{"compound": "InAs", "system": "(110) film, about 9 Å thick, with N for the outermost As", "method": "HSE06@PBE", "remark": "doubtful: the gap is so narrow that the bands may be crossed or inverted", "computed electronic band gap [eV]": 0.1}